Computed values

r²SCAN+rVV10 predicts that orthorhombic perovskite BaTiO3(010) on top of orthorhombic Ag2SeO4(011) has a work of separation of 1.26 J/m², a shortest distance across of 2.30 Å and an interface dipole of -0.04 eV.

r²SCAN with hybrid band edges predicts that a Hf0.7Mg0.3O1.46N0.16 gate dielectric on GaN (remark: a learned potential made the glass) has a hole barrier of 0.573 eV.